Simulation summary

r2SCAN meta-GGA predicts that a Ni interstitial defect (Ni<sub>i</sub>) in a-In<sub>0.4</sub>O<sub>0.6</sub> (⟨…⟩ over sites) (remark: the same calculation in HSE06 failed its lab check; a learned potential made the glass) has a transition level above valence band (+4/+3) of -0.41 eV and a transition level above valence band (+3/+2) of 0.58 eV. HSE06 hybrid DFT predicts that Rh on the Ge site (Rh<sub>Ge</sub>) in a-Ge<sub>0.3333</sub>O<sub>0.6667</sub> (⟨…⟩ over sites) (remark: this method failed its lab check; a learned potential made the glass; often metastable) has a transition level above valence band (-1/-2) of 4.96 eV and a transition level below conduction band (-1/-2) of 0.26 eV. HSE06 hybrid DFT gives a Ni interstitial defect (Ni<sub>i</sub>) in a-N<sub>0.5714</sub>Si<sub>0.4286</sub> (⟨…⟩ over sites) (remark: this method failed its lab check in oxides; a learned potential made the glass) a transition level above valence band (+2/+1) of 0.94 eV, a transition level below conduction band (+2/+1) of 3.27 eV, a transition level above valence band (+1/0) of 2.51 eV and a transition level below conduction band (+1/0) of 1.70 eV. HSE06 hybrid DFT predicts that interstitial Ru in amorphous InGaZnO4 (mean over sites) (remark: this method failed its lab check; a learned potential made the glass) has a transition level above valence band (+3/+2) of 2.06 eV and a transition level below conduction band (+3/+2) of 0.63 eV. r2SCAN meta-GGA gives Al on Si's site in amorphous Hf2Si2O5N2 (mean over sites) (remark: the same calculation in HSE06 failed its lab check in oxides; a learned potential made the glass) a transition level above valence band (0/-1) of 0.45 eV. r2SCAN meta-GGA predicts that Pt on the Si site (Pt<sub>Si</sub>) in a-Si<sub>0.3333</sub>O<sub>0.6667</sub> (⟨…⟩ over sites) (remark: the same calculation in HSE06 failed its lab check; a learned potential made the glass) has a transition level above valence band (+1/0) of 0.60 eV, a transition level above valence band (0/-1) of 2.79 eV and a transition level above valence band (-1/-2) of 4.48 eV. HSE06 hybrid DFT gives a N interstitial defect (N<sub>i</sub>) in a-Y<sub>0.4</sub>O<sub>0.6</sub> (⟨…⟩ over sites) (remark: this method failed its lab check; a learned potential made the glass) a transition level above valence band (-2/-3) of 2.68 eV, a transition level below conduction band (-2/-3) of 2.47 eV, a transition level above valence band (+1/-1) of 2.19 eV, a transition level below conduction band (+1/-1) of 2.97 eV, a transition level above valence band (-1/-3) of 3.08 eV and a transition level below conduction band (-1/-3) of 2.07 eV. HSE06 hybrid DFT predicts that interstitial Li in amorphous Nb2O5 (mean over sites) (remark: this method failed its lab check; a learned potential made the glass; the carrier often lies away from the defect) has a transition level above valence band (+1/0) of 3.89 eV and a transition level below conduction band (+1/0) of 0.42 eV. HSE06 hybrid DFT gives a Cl interstitial defect (Cl<sub>i</sub>) in a-Sn<sub>0.3333</sub>O<sub>0.6667</sub> (⟨…⟩ over sites) (remark: this method failed its lab check; a learned potential made the glass; often metastable) a transition level above valence band (+1/0) of 2.41 eV and a transition level below conduction band (+1/0) of -0.10 eV. HSE06 hybrid DFT gives Bi on the Ta site (Bi<sub>Ta</sub>) in a-Ta<sub>0.2857</sub>O<sub>0.7143</sub> (⟨…⟩ over sites) (remark: this method failed its lab check; a learned potential made the glass) a transition level above valence band (0/-1) of 2.25 eV, a transition level below conduction band (0/-1) of 2.64 eV, a transition level above valence band (-1/-2) of 1.36 eV, a transition level below conduction band (-1/-2) of 3.52 eV, a transition level above valence band (0/-2) of 1.80 eV and a transition level below conduction band (0/-2) of 3.08 eV. r2SCAN meta-GGA predicts that C on Al's site in amorphous HfAl2O5 (mean over sites) (remark: the same calculation in HSE06 failed its lab check; a learned potential made the glass) has a transition level above valence band (+1/0) of 3.64 eV, a transition level above valence band (0/-1) of 2.25 eV and a transition level above valence band (+1/-1) of 2.95 eV. r2SCAN meta-GGA predicts that a Li interstitial defect (Li<sub>i</sub>) in a-Si<sub>0.3636</sub>N<sub>0.1818</sub>O<sub>0.4545</sub> (⟨…⟩ over sites) (remark: the same calculation in HSE06 failed its lab check in oxides; a learned potential made the glass) has a transition level above valence band (+1/0) of 3.24 eV. r2SCAN meta-GGA predicts that Ir on La's site in amorphous La2O3 (mean over sites) (remark: the same calculation in HSE06 failed its lab check; a learned potential made the glass) has a transition level above valence band (+2/+1) of 1.28 eV, a transition level above valence band (+1/0) of 1.41 eV, a transition level above valence band (0/-1) of 1.78 eV, a transition level above valence band (-1/-2) of 2.52 eV and a transition level above valence band (+2/0) of 1.34 eV. r2SCAN meta-GGA predicts that interstitial Ag in amorphous Sc2O3 (mean over sites) (remark: the same calculation in HSE06 failed its lab check; a learned potential made the glass) has a transition level above valence band (+3/+2) of 0.70 eV, a transition level above valence band (+2/+1) of 0.48 eV, a transition level above valence band (+1/0) of 3.48 eV, a transition level above valence band (0/-1) of 3.06 eV, a transition level above valence band (+3/+1) of 0.59 eV and a transition level above valence band (+1/-1) of 3.27 eV. HSE06 hybrid DFT predicts that an O vacancy defect (Vac<sub>O</sub>) in a-Zr<sub>0.1818</sub>Al<sub>0.1818</sub>O<sub>0.6364</sub> (⟨…⟩ over sites) (remark: this method failed its lab check; a learned potential made the glass) has a transition level above valence band (-1/-2) of 4.82 eV, a transition level below conduction band (-1/-2) of 0.45 eV, a transition level above valence band (+2/0) of 4.02 eV, a transition level below conduction band (+2/0) of 1.25 eV, a transition level above valence band (0/-2) of 4.79 eV and a transition level below conduction band (0/-2) of 0.48 eV. HSE06 hybrid DFT predicts that Hf on the Si site (Hf<sub>Si</sub>) in a-Hf<sub>0.1667</sub>Si<sub>0.1667</sub>O<sub>0.6667</sub> (⟨…⟩ over sites) (remark: this method failed its lab check; a learned potential made the glass; the carrier often lies away from the defect) has a transition level above valence band (0/-1) of 5.27 eV and a transition level below conduction band (0/-1) of 0.67 eV. HSE06 hybrid DFT predicts that a N interstitial defect (N<sub>i</sub>) in a-Zr<sub>0.3333</sub>O<sub>0.6667</sub> (⟨…⟩ over sites) (remark: this method failed its lab check; a learned potential made the glass) has a transition level above valence band (-2/-3) of 2.50 eV, a transition level below conduction band (-2/-3) of 2.71 eV, a transition level above valence band (+1/-1) of 2.52 eV, a transition level below conduction band (+1/-1) of 2.68 eV, a transition level above valence band (-1/-3) of 3.11 eV and a transition level below conduction band (-1/-3) of 2.10 eV. HSE06 hybrid DFT gives Pb on the Al site (Pb<sub>Al</sub>) in a-La<sub>0.2</sub>Al<sub>0.2</sub>O<sub>0.6</sub> (⟨…⟩ over sites) (remark: this method failed its lab check; a learned potential made the glass) a transition level above valence band (+1/0) of 2.29 eV, a transition level below conduction band (+1/0) of 2.98 eV, a transition level above valence band (0/-1) of 1.91 eV, a transition level below conduction band (0/-1) of 3.36 eV, a transition level above valence band (+1/-1) of 2.10 eV and a transition level below conduction band (+1/-1) of 3.17 eV. HSE06 hybrid DFT gives P on the Si site (P<sub>Si</sub>) in a-La<sub>0.1818</sub>Si<sub>0.1818</sub>O<sub>0.6364</sub> (⟨…⟩ over sites) (remark: this method failed its lab check; a learned potential made the glass; the carrier often lies away from the defect) a transition level above valence band (+1/0) of 4.98 eV, a transition level below conduction band (+1/0) of 0.86 eV, a transition level above valence band (0/-1) of 3.85 eV and a transition level below conduction band (0/-1) of 1.98 eV. r2SCAN meta-GGA gives O on the N site (O<sub>N</sub>) in a-Al<sub>0.4286</sub>N<sub>0.1429</sub>O<sub>0.4286</sub> (⟨…⟩ over sites) (remark: the same calculation in HSE06 failed its lab check in oxides; a learned potential made the glass) a transition level above valence band (+1/0) of 3.66 eV, a transition level above valence band (0/-1) of 3.33 eV and a transition level above valence band (+1/-1) of 3.50 eV. HSE06 hybrid DFT predicts that In on Hf's site in amorphous HfO2 (mean over sites) (remark: this method failed its lab check; a learned potential made the glass) has a transition level above valence band (0/-1) of 0.84 eV, a transition level below conduction band (0/-1) of 4.78 eV, a transition level above valence band (-1/-2) of 4.85 eV, a transition level below conduction band (-1/-2) of 0.77 eV, a transition level above valence band (-2/-3) of 3.95 eV and a transition level below conduction band (-2/-3) of 1.66 eV. r2SCAN meta-GGA gives Tl on the Ti site (Tl<sub>Ti</sub>) in a-Ti<sub>0.3333</sub>O<sub>0.6667</sub> (⟨…⟩ over sites) (remark: the same calculation in HSE06 failed its lab check; a learned potential made the glass) a transition level above valence band (0/-1) of 0.52 eV, a transition level above valence band (-1/-2) of 2.49 eV, a transition level above valence band (-2/-3) of 1.61 eV and a transition level above valence band (-1/-3) of 2.05 eV. HSE06 hybrid DFT predicts that S on the O site (S<sub>O</sub>) in a-Sr<sub>0.2</sub>Ti<sub>0.2</sub>O<sub>0.6</sub> (⟨…⟩ over sites) (remark: this method failed its lab check; a learned potential made the glass) has a transition level above valence band (+2/+1) of 2.52 eV, a transition level below conduction band (+2/+1) of 2.29 eV, a transition level above valence band (+1/0) of 1.53 eV, a transition level below conduction band (+1/0) of 3.27 eV, a transition level above valence band (0/-1) of 4.07 eV and a transition level below conduction band (0/-1) of 0.73 eV. r2SCAN meta-GGA gives a H interstitial defect (H<sub>i</sub>) in a-Al<sub>0.25</sub>Si<sub>0.125</sub>O<sub>0.625</sub> (⟨…⟩ over sites) (remark: the same calculation in HSE06 failed its lab check; a learned potential made the glass) a transition level above valence band (+1/0) of 4.12 eV, a transition level above valence band (0/-1) of 1.77 eV and a transition level above valence band (+1/-1) of 2.94 eV.